DFT results

compound & case & functional & remark & result \\
\hline
gas-phase abstraction Ir(EtCp)(cod) + H → Ir(cyclo[CH2CH2CHCHCH2CHCHCH])(EtCp) + H2 & cod: 1,5-cyclooctadiene & transition-state theory with Eckart tunneling on PW6B95-D3(BJ)//ωB97X-D3(BJ) & not checked against measurements & log10 of the rate constant in cm³ molecule⁻¹ s⁻¹ (100 °C, high-pressure limit) -11.6; log10 of the rate constant in cm³ molecule⁻¹ s⁻¹ (200 °C, high-pressure limit) -11.4; log10 of the rate constant in cm³ molecule⁻¹ s⁻¹ (300 °C, high-pressure limit) -11.3; log10 of the rate constant in cm³ molecule⁻¹ s⁻¹ (400 °C, high-pressure limit) -11.1 \\
gas-phase formation of TiClI3 and HI from TiI4 and HCl by protonolysis & - & transition-state theory with Eckart tunneling on CCSD(T)//ωB97X-D3(BJ) & the same calculation in ωB97M-V missed its lab check on rates; its basis overbinds saddles with such heavy atoms, so the barrier is probably too low & log10 of the rate constant in cm³ molecule⁻¹ s⁻¹ (100 °C, high-pressure limit) -21.0; log10 of the rate constant in cm³ molecule⁻¹ s⁻¹ (200 °C, high-pressure limit) -19.0; log10 of the rate constant in cm³ molecule⁻¹ s⁻¹ (300 °C, high-pressure limit) -17.7; log10 of the rate constant in cm³ molecule⁻¹ s⁻¹ (400 °C, high-pressure limit) -16.8 \\
gas-phase formation of MoO2(HCOO)I and HI from MoO2I2 and HCOOH by protonolysis & - & transition-state theory with Eckart tunneling on ωB97M-V//ωB97X-D3(BJ) & this method missed its lab check on rates & log10 of the rate constant in cm³ molecule⁻¹ s⁻¹ (100 °C, high-pressure limit) -21.6; log10 of the rate constant in cm³ molecule⁻¹ s⁻¹ (200 °C, high-pressure limit) -20.1; log10 of the rate constant in cm³ molecule⁻¹ s⁻¹ (300 °C, high-pressure limit) -19.1; log10 of the rate constant in cm³ molecule⁻¹ s⁻¹ (400 °C, high-pressure limit) -18.4 \\
MoOCl4 + H2 → MoH(OH)Cl4 (addition, gas phase) & - & transition-state theory with Eckart tunneling on CCSD(T)//ωB97X-D3(BJ) & not checked against measurements; may be far slower at low pressure; its basis overbinds saddles with such heavy atoms, so the barrier is probably too low & log10 of the rate constant in cm³ molecule⁻¹ s⁻¹ (100 °C, high-pressure limit) -40.7; log10 of the rate constant in cm³ molecule⁻¹ s⁻¹ (200 °C, high-pressure limit) -35.1; log10 of the rate constant in cm³ molecule⁻¹ s⁻¹ (300 °C, high-pressure limit) -31.1; log10 of the rate constant in cm³ molecule⁻¹ s⁻¹ (400 °C, high-pressure limit) -28.3 \\
MoOF4 + SiH2Cl2 → Mo(SiH2ClO)ClF4 (addition, gas phase) & - & transition-state theory with Eckart tunneling on PW6B95-D3(BJ)//ωB97X-D3(BJ) & not checked against measurements; may be far slower at low pressure & log10 of the rate constant in cm³ molecule⁻¹ s⁻¹ (100 °C, high-pressure limit) -30.1; log10 of the rate constant in cm³ molecule⁻¹ s⁻¹ (200 °C, high-pressure limit) -26.9; log10 of the rate constant in cm³ molecule⁻¹ s⁻¹ (300 °C, high-pressure limit) -24.8; log10 of the rate constant in cm³ molecule⁻¹ s⁻¹ (400 °C, high-pressure limit) -23.2 \\
gas-phase reaction WCl5 + Si(OH)(OSiH3)3 → W(OSi(OSiH3)3)Cl4 + HCl & second reactant: a molecular model of a lone silanol; surface modeled: silica & transition-state theory with Eckart tunneling on PBE0-D3(BJ)//ωB97X-D3(BJ) & not checked against measurements; overstated, as the saddle lies below the reactants; strong spin-orbit coupling is left out & log10 of the rate constant in cm³ molecule⁻¹ s⁻¹ (100 °C, high-pressure limit) -14.7; log10 of the rate constant in cm³ molecule⁻¹ s⁻¹ (200 °C, high-pressure limit) -15.1; log10 of the rate constant in cm³ molecule⁻¹ s⁻¹ (300 °C, high-pressure limit) -15.4; log10 of the rate constant in cm³ molecule⁻¹ s⁻¹ (400 °C, high-pressure limit) -15.5 \\
gas-phase reaction C6H5NH2 + Si(CH3)(OSiH3)3 → CH4 + Si(OSiH3)3(NHC6H5) & second reactant: a molecular model of a methyl; surface modeled: a low-k organosilicate & transition-state theory with Eckart tunneling on PW6B95-D3(BJ)//ωB97X-D3(BJ) & not checked against measurements & log10 of the rate constant in cm³ molecule⁻¹ s⁻¹ (100 °C, high-pressure limit) -44.5; log10 of the rate constant in cm³ molecule⁻¹ s⁻¹ (200 °C, high-pressure limit) -38.9; log10 of the rate constant in cm³ molecule⁻¹ s⁻¹ (300 °C, high-pressure limit) -35.0; log10 of the rate constant in cm³ molecule⁻¹ s⁻¹ (400 °C, high-pressure limit) -32.3 \\
gas-phase formation of Sn(CH3O)Cl3 and HCl from SnCl4 and CH3OH by protonolysis & - & transition-state theory with Eckart tunneling on ωB97M-V//ωB97X-D3(BJ) & this method missed its lab check on rates & log10 of the rate constant in cm³ molecule⁻¹ s⁻¹ (100 °C, high-pressure limit) -20.7; log10 of the rate constant in cm³ molecule⁻¹ s⁻¹ (200 °C, high-pressure limit) -19.2; log10 of the rate constant in cm³ molecule⁻¹ s⁻¹ (300 °C, high-pressure limit) -18.2; log10 of the rate constant in cm³ molecule⁻¹ s⁻¹ (400 °C, high-pressure limit) -17.5 \\
gas-phase reaction Si(CH3)3(NHSi(CH3)3) + Si(OH)(CH3)(OSiH3)2 → Si(CH3)(OSiH3)2(OSi(CH3)3) + Si(CH3)3(NH2) & second reactant: a molecular model of a silanol beside a methyl; surface modeled: a low-k organosilicate & transition-state theory with Eckart tunneling on PW6B95-D3(BJ)//ωB97X-D3(BJ) & not checked against measurements & log10 of the rate constant in cm³ molecule⁻¹ s⁻¹ (100 °C, high-pressure limit) -26.9; log10 of the rate constant in cm³ molecule⁻¹ s⁻¹ (200 °C, high-pressure limit) -25.1; log10 of the rate constant in cm³ molecule⁻¹ s⁻¹ (300 °C, high-pressure limit) -23.9; log10 of the rate constant in cm³ molecule⁻¹ s⁻¹ (400 °C, high-pressure limit) -23.1 \\
gas-phase oxidative addition Rh(MeCp) + H2O → RhH(MeCp)(OH) & - & transition-state theory with Eckart tunneling on PW6B95-D3(BJ)//ωB97X-D3(BJ) & the same calculation in ωB97M-V missed its lab check on rates; needs a change of spin, so may be far slower; may be far slower at low pressure & log10 of the rate constant in cm³ molecule⁻¹ s⁻¹ (100 °C, singlet path, high-pressure limit) -17.8; log10 of the rate constant in cm³ molecule⁻¹ s⁻¹ (200 °C, singlet path, high-pressure limit) -17.0; log10 of the rate constant in cm³ molecule⁻¹ s⁻¹ (300 °C, singlet path, high-pressure limit) -16.5; log10 of the rate constant in cm³ molecule⁻¹ s⁻¹ (400 °C, singlet path, high-pressure limit) -16.0 \\
vapor-phase conversion of Al(CH3)2Cl and SiH2Cl2 into AlH(CH3)Cl and SiHCl2CH3 by exchange of ligands & - & transition-state theory with Eckart tunneling on ωB97M-V//ωB97X-D3(BJ) & not checked against measurements & log10 of the rate constant in cm³ molecule⁻¹ s⁻¹ (100 °C, high-pressure limit) -27.7; log10 of the rate constant in cm³ molecule⁻¹ s⁻¹ (200 °C, high-pressure limit) -25.1; log10 of the rate constant in cm³ molecule⁻¹ s⁻¹ (300 °C, high-pressure limit) -23.5; log10 of the rate constant in cm³ molecule⁻¹ s⁻¹ (400 °C, high-pressure limit) -22.3 \\
silylation channel of the gas-phase MoOCl3 + Si2H6 reaction leading to MoO(SiH3)Cl2 + SiH3Cl & - & transition-state theory with Eckart tunneling on PW6B95-D3(BJ)//ωB97X-D3(BJ) & not checked against measurements & log10 of the rate constant in cm³ molecule⁻¹ s⁻¹ (100 °C, high-pressure limit) -26.3; log10 of the rate constant in cm³ molecule⁻¹ s⁻¹ (200 °C, high-pressure limit) -24.0; log10 of the rate constant in cm³ molecule⁻¹ s⁻¹ (300 °C, high-pressure limit) -22.5; log10 of the rate constant in cm³ molecule⁻¹ s⁻¹ (400 °C, high-pressure limit) -21.4 \\
gas-phase reaction Si(OCH3)3(CH2CH2CH3) + SiF(OSiH3)3 → SiF(OCH3)2(CH2CH2CH3) + Si(OCH3)(OSiH3)3 & second reactant: a molecular model of a fluoride; surface modeled: silica & transition-state theory with Eckart tunneling on PBE0-D3(BJ)//ωB97X-D3(BJ) & not checked against measurements; part of the path wasn't followed, so the barrier may be higher & log10 of the rate constant in cm³ molecule⁻¹ s⁻¹ (100 °C, high-pressure limit) -27.9; log10 of the rate constant in cm³ molecule⁻¹ s⁻¹ (200 °C, high-pressure limit) -25.7; log10 of the rate constant in cm³ molecule⁻¹ s⁻¹ (300 °C, high-pressure limit) -24.3; log10 of the rate constant in cm³ molecule⁻¹ s⁻¹ (400 °C, high-pressure limit) -23.2 \\
the gas-phase protolysis Ga(CH3)3 + HCl → Ga(CH3)2Cl + CH4 & - & transition-state theory with Eckart tunneling on ωB97M-V//ωB97X-D3(BJ) & this method missed its lab check on rates & log10 of the rate constant in cm³ molecule⁻¹ s⁻¹ (100 °C, high-pressure limit) -15.9; log10 of the rate constant in cm³ molecule⁻¹ s⁻¹ (200 °C, high-pressure limit) -15.3; log10 of the rate constant in cm³ molecule⁻¹ s⁻¹ (300 °C, high-pressure limit) -14.8; log10 of the rate constant in cm³ molecule⁻¹ s⁻¹ (400 °C, high-pressure limit) -14.5 \\
MoOF4 + H2O → Mo(OH)2F4 (addition, gas phase) & - & transition-state theory with Eckart tunneling on CCSD(T)//ωB97X-D3(BJ) & not checked against measurements; may be far slower at low pressure; its basis overbinds saddles with such heavy atoms, so the barrier is probably too low & log10 of the rate constant in cm³ molecule⁻¹ s⁻¹ (100 °C, high-pressure limit) -29.6; log10 of the rate constant in cm³ molecule⁻¹ s⁻¹ (200 °C, high-pressure limit) -26.2; log10 of the rate constant in cm³ molecule⁻¹ s⁻¹ (300 °C, high-pressure limit) -23.9; log10 of the rate constant in cm³ molecule⁻¹ s⁻¹ (400 °C, high-pressure limit) -22.3 \\
the gas-phase reaction MoOF4 + Si(OCH3)(OSiH3)3 → MoO(CH3O)F3 + SiF(OSiH3)3 & second reactant: a molecular model of a methoxy group; surface modeled: silica & transition-state theory with Eckart tunneling on PW6B95-D3(BJ)//ωB97X-D3(BJ) & not checked against measurements; overstated, as the saddle lies below the reactants & log10 of the rate constant in cm³ molecule⁻¹ s⁻¹ (100 °C, high-pressure limit) -17.0; log10 of the rate constant in cm³ molecule⁻¹ s⁻¹ (200 °C, high-pressure limit) -17.0; log10 of the rate constant in cm³ molecule⁻¹ s⁻¹ (300 °C, high-pressure limit) -16.9; log10 of the rate constant in cm³ molecule⁻¹ s⁻¹ (400 °C, high-pressure limit) -16.9 \\
gas-phase oxidative addition Ir(acac)(cod) + H2O → IrH(acac)(cod)(OH) & acac: acetylacetonate, cod: 1,5-cyclooctadiene & transition-state theory with Eckart tunneling on PW6B95-D3(BJ)//ωB97X-D3(BJ) & the same calculation in ωB97M-V missed its lab check on rates; may be far slower at low pressure & log10 of the rate constant in cm³ molecule⁻¹ s⁻¹ (100 °C, high-pressure limit) -34.1; log10 of the rate constant in cm³ molecule⁻¹ s⁻¹ (200 °C, high-pressure limit) -29.8; log10 of the rate constant in cm³ molecule⁻¹ s⁻¹ (300 °C, high-pressure limit) -27.0; log10 of the rate constant in cm³ molecule⁻¹ s⁻¹ (400 °C, high-pressure limit) -24.9 \\
gas-phase ligand exchange Ru(C2H5)Cp(CO)2 + AlCl3 → RuCpCl(CO)2 + Al(C2H5)Cl2 & - & transition-state theory with Eckart tunneling on PBE0-D3(BJ)//ωB97X-D3(BJ) & not checked against measurements & log10 of the rate constant in cm³ molecule⁻¹ s⁻¹ (100 °C, high-pressure limit) -20.4; log10 of the rate constant in cm³ molecule⁻¹ s⁻¹ (200 °C, high-pressure limit) -19.3; log10 of the rate constant in cm³ molecule⁻¹ s⁻¹ (300 °C, high-pressure limit) -18.7; log10 of the rate constant in cm³ molecule⁻¹ s⁻¹ (400 °C, high-pressure limit) -18.2 \\
gas-phase reaction Al(CH3CH(CH3)O)(CH3)2 + Si(OH)(OSiH3)3 → Al(CH3CH(CH3)O)(CH3)(OH) + Si(CH3)(OSiH3)3 & second reactant: a molecular model of a lone silanol; surface modeled: silica & transition-state theory with Eckart tunneling on r2SCAN-D4//ωB97X-D3(BJ) & not checked against measurements & log10 of the rate constant in cm³ molecule⁻¹ s⁻¹ (100 °C, high-pressure limit) -22.5; log10 of the rate constant in cm³ molecule⁻¹ s⁻¹ (200 °C, high-pressure limit) -21.8; log10 of the rate constant in cm³ molecule⁻¹ s⁻¹ (300 °C, high-pressure limit) -21.3; log10 of the rate constant in cm³ molecule⁻¹ s⁻¹ (400 °C, high-pressure limit) -20.8 \\
gas-phase protolysis Ir(MeCp)(chd) + CH3OH → Ir(CH3O)(chd) + MeCpH & MeCpH: 1-methylcyclopentadiene, chd: 1,3-cyclohexadiene & transition-state theory with Eckart tunneling on r2SCAN-D4//ωB97X-D3(BJ) & the same calculation in ωB97M-V missed its lab check on rates & log10 of the rate constant in cm³ molecule⁻¹ s⁻¹ (100 °C, high-pressure limit) -29.6; log10 of the rate constant in cm³ molecule⁻¹ s⁻¹ (200 °C, high-pressure limit) -26.4; log10 of the rate constant in cm³ molecule⁻¹ s⁻¹ (300 °C, high-pressure limit) -24.3; log10 of the rate constant in cm³ molecule⁻¹ s⁻¹ (400 °C, high-pressure limit) -22.8 \\
vapor-phase conversion of TaF5 and SiH2Cl2 into TaHF4 and SiHCl2F by exchange of ligands & - & transition-state theory with Eckart tunneling on CCSD(T)//ωB97X-D3(BJ) & not checked against measurements; its basis overbinds saddles with such heavy atoms, so the barrier is probably too low & log10 of the rate constant in cm³ molecule⁻¹ s⁻¹ (100 °C, high-pressure limit) -23.8; log10 of the rate constant in cm³ molecule⁻¹ s⁻¹ (200 °C, high-pressure limit) -21.9; log10 of the rate constant in cm³ molecule⁻¹ s⁻¹ (300 °C, high-pressure limit) -20.7; log10 of the rate constant in cm³ molecule⁻¹ s⁻¹ (400 °C, high-pressure limit) -19.8 \\
formation of GeH3 and CH4 from GeH4 and CH3 via gas-phase abstraction & - & transition-state theory with Eckart tunneling on CCSD(T)//ωB97X-D3(BJ) & this method's rates of abstraction were about tenfold off measurements; its basis overbinds saddles with such heavy atoms, so the barrier is probably too low & log10 of the rate constant in cm³ molecule⁻¹ s⁻¹ (100 °C, high-pressure limit) -14.8; log10 of the rate constant in cm³ molecule⁻¹ s⁻¹ (200 °C, high-pressure limit) -14.0; log10 of the rate constant in cm³ molecule⁻¹ s⁻¹ (300 °C, high-pressure limit) -13.4; log10 of the rate constant in cm³ molecule⁻¹ s⁻¹ (400 °C, high-pressure limit) -12.9 \\
the gas-phase reaction CH3C(O)OH + Si(OH)(OSiH3)3 → H2O + Si(OSiH3)3(OC(O)(CH3)) & second reactant: a molecular model of a lone silanol; surface modeled: silica & transition-state theory with Eckart tunneling on r2SCAN-D4//ωB97X-D3(BJ) & not checked against measurements & log10 of the rate constant in cm³ molecule⁻¹ s⁻¹ (100 °C, high-pressure limit) -21.1; log10 of the rate constant in cm³ molecule⁻¹ s⁻¹ (200 °C, high-pressure limit) -20.3; log10 of the rate constant in cm³ molecule⁻¹ s⁻¹ (300 °C, high-pressure limit) -19.8; log10 of the rate constant in cm³ molecule⁻¹ s⁻¹ (400 °C, high-pressure limit) -19.4 \\
IrCl3 + HCl → IrHCl4 (gas phase, oxidative addition) & - & transition-state theory with Eckart tunneling on ωB97M-V//ωB97X-D3(BJ) & this method missed its lab check on rates; may be far slower at low pressure; strong spin-orbit coupling is left out & log10 of the rate constant in cm³ molecule⁻¹ s⁻¹ (100 °C, high-pressure limit) -16.0; log10 of the rate constant in cm³ molecule⁻¹ s⁻¹ (200 °C, high-pressure limit) -15.4; log10 of the rate constant in cm³ molecule⁻¹ s⁻¹ (300 °C, high-pressure limit) -15.0; log10 of the rate constant in cm³ molecule⁻¹ s⁻¹ (400 °C, high-pressure limit) -14.7 \\